First-principles data

According to PET-OMat-S (machine-learned potential), PbSc2SnO6 [P4/mmm, #123] has a volume per atom of 13.8 Å³ per atom.